Simulation summary

With r2SCAN, we obtain for a Ga dangling bond (backed by two As and one O) near the interface of Al2O3 on cation-terminated In0.5Ga0.5As(001) (0.5 Å into the In0.5Ga0.5As from interface 2, the lower cation-terminated (001) face of In0.5Ga0.5As against Al2O3, total charge 0, reaction: Ga• + H2S → Ga-SH + H) (remark: one path at one site in one model; the released atom ends up bonded, not free; not checked against measurements) a forward energy barrier of 0.91 eV.

With r2SCAN+rVV10, we obtain for the ligand transfer F* + Ga(NMe2)3 → NMe2* + GaF(NMe2)2, which hands NMe2 to a top Ga atom (originally bonded to 5 F) on GaF3(01-12) at its fivefold site (2.01 nm² cell) (remark: other bonds change too) a zero-point contribution to the reaction energy with reactants and products both at infinite separation of -0.05 eV.

Calculations on a single interstitial Co atom in a-Na2Si2O5 (total charge +2, sample mean over the set of cells) with PBEsol on r2SCAN geometries (remark: not checked against measurements; a learned potential made the glass; a lower path may be missing) yield an Em (10 Å, from lowest-energy site) of 2.06 eV.

With PBEsol, we obtain for the band of the Si-H stretch of SiH bonded to three Si (2 modes per cell) at the reacting site after the step SiH2Cl2(g) → SiH2Cl* + Cl* (at two bonded surface atoms (bare Si and bare Ge)) on otherwise H-saturated Si(110) surface (lateral cell size 1.3 nm²) (remark: not checked against measurements; the product may have lower forms; rough, from few k-points) an infrared band strength per cell, summed over the two in-plane axes of 66 km/mol.